ωB97X-D3(BJ) run on transition state of the gas-phase protolysis TaH3Cp2 + CH3C(O)OH → TaH2(CH3C(O)O)Cp2 + H2, singlet pathway finished: length of the Ta-H bond being cleaved = 1.86 angstrom, Mayer bond order (MBO) of the Ta–H bond being broken = 0.58, length of the H-O bond being cleaved = 1.17 angstrom, Mayer bond order (MBO) of the H–O bond being broken = 0.51, distance between the Ta and O atoms of the bond being made = 2.18 angstrom, Mayer bond order (MBO) of the Ta–O bond being formed = 0.52
LAK on r2SCAN geometries run on In-Ga-Zn oxide (amorphous, 1:4:1 metal atomic ratio), Ga atom (with a share of the trapped electrons; neighbours O at 1.85, 1.87 and 1.96 Å; nearest metal Ga at 2.42 Å; 1.59 Å from the defect) at an O vacancy holding one H (charge -1; as H on metal; the missing O was bonded to 3 Ga; nearest metals Ga at 1.6 Å, Ga at 1.7 Å, Ga at 2.1 Å, Ga at 3.4 Å and Ga at 3.5 Å) (remark: such values missed their lab check; a learned potential made the glass; metals trap two of the electrons, and in HSE06 such forms are almost never as stable as charge +1; the sign means little, as η is near 1) finished: NQCC C_Q for Ga-71 = 13.8 MHz, EFG asymmetry parameter η = 0.92
finite-field PBEsol run on hydroxylated α-Al2O3(0001) surface with 15.3 bridging OH groups per nm², those unreacted O-H bonds that were held in place (16 per cell) around the step O-H* + Ru(EtCp)2 → O-Ru(EtCp)* + EtCpH, cell area 1.4 nm² (remark: not checked against measurements; each bond is taken as a local mode) finished: ΣI_IR of their stretches (before the step, E ∥ surface normal) = 96 km/mol
DFT (r2SCAN) run on Ti3SiC2 (titanium silicon carbide) [No. 194], Be substitutional on C (Be_{C}) finished: q_Bader(Be) = -0.61 e, Be site moment, m(Be) = 0 μB, Ω_rel = 6.7 Å³, shortest Be-Ti interatomic distance = 2.21 angstrom
optB88-vdW//PBE0-D3(BJ) run on gas-phase reaction CH3CH2N(CH3)CH3 → CH3CH2NCH3 + CH3 (remark: not checked against measurements) finished: molar reaction enthalpy at 298 K = 308.7 kJ mol⁻¹
rev-vdW-DF2//r2SCAN+rVV10 run on bare Co(0001) following hydrogen adsorption, 19.0 × 10¹⁴ cm⁻² H added, reaction 1/2 H2(g) → H(surface), 0.63 nm² surface cell (remark: r2SCAN+rVV10 missed its lab check; its electronic state is in doubt) finished: mean differential reaction energy over the range from zero to this coverage = -0.46 eV, mean reaction energy between 14.3 nm⁻² and this coverage = -0.39 eV
RPBE//rev-vdW-DF2 run on dissociation of adsorbed SiH2Cl2 into SiH2Cl* and Cl* on Si-terminated Mo3Si(110) bearing 3.7 PF3 per nm², surface cell area 1.35 nm² (remark: the layer rearranges into a higher form than its reference, and a lower one may exist) finished: Ea,rev (from separately adsorbed products) = 0.96 eV, saddle-point energy with respect to the gaseous reactant = 1.36 eV, transition-state energy relative to that on the clean surface, both referenced to the gas phase = 1.78 eV
DFT (PBEsol) run on W [Im-3m], adsorbed atomic O on the (110) surface, unreconstructed, with the step along [1-11], on the vicinal (5 4 -1) surface with terraces 11.6 Å wide, one O per 8.2 Å of step, with O at the step, bonded to 2 W of the step's edge and 1 W of the step's foot finished: z − z(unrelaxed step edge) = 0.08 angstrom, lateral position relative to the bulk-terminated step edge (lower-terrace side positive) = 1.23 angstrom, shortest O-W interatomic distance = 1.99 angstrom
DFT (r2SCAN) run on amorphous In-Ga oxide (In:Ga = 2:1), O atom (bonded to 4 In; 2.69 Å from the defect) at interstitial H (charge -1; as a hydroxyl; nearest metals In at 2.5 Å, In at 2.7 Å, In at 2.7 Å, In at 2.7 Å and In at 2.8 Å) (remark: not checked against measurements; a learned potential made the glass; metals trap two of the electrons, and in HSE06 such forms are almost never as stable as charge +1; includes a lasting rearrangement of the glass; without the cell's charged background, about 0.2 eV higher per unit of positive charge; with the core hole its sign may differ) finished: O 1s BE shift (initial state only) vs. mean O BE of the defect-free film = -0.51 eV, ΔEB(O 1s, initial state) with respect to the same site in the defect-free cell = -0.37 eV
DFT (PBEsol) run on polar orthorhombic (Pca21) Hf0.5Zr0.5O2 with Y on 12.5% of the cation sites and Mo on 6.25% of the cation sites, stress-free, one quasi-random Hf13Zr13Y4Mo2O64 cell, single domain, axis 1 the long one and 3 along the polarization as counted from fluorite (remark: not checked against measurements) finished: second-order elastic constant C11 = 303 GPa, second-order elastic constant C22 = 343 GPa, second-order elastic constant C33 = 344 GPa, second-order elastic constant C23 = 116 GPa, second-order elastic constant C13 = 94 GPa, second-order elastic constant C12 = 118 GPa
DFT (r2SCAN) run on In-Zn-O in the amorphous phase (In:Zn at. ratio 1:2), Zn atom (bonded to 3 O; to 4 O without the defect; 3.34 Å from the defect) at an O vacancy (charge +2; the missing O was bonded to 4 Zn; nearest metals Zn at 2.0 Å, Zn at 2.4 Å, Zn at 2.8 Å, Zn at 2.8 Å and Zn at 3.1 Å) (remark: such values missed their lab check; a learned potential made the glass; includes a lasting rearrangement of the glass) finished: ⁶⁷Zn quadrupole coupling constant (C_Q) = 54.6 MHz, EFG asymmetry parameter η = 0.27
DD-RSH-CAM run on MgZn3Se4 [P-43m], Rh on Zn's site, an ordered alloy (remark: less sure for a partly filled d or f shell) finished: (+/0) defect level above the top of the valence band = 0.38 eV, donor ionization energy (+/0) = 3.00 eV, acceptor ionization energy (0/−) = 2.49 eV, (0/−) defect level below the bottom of the conduction band = 0.88 eV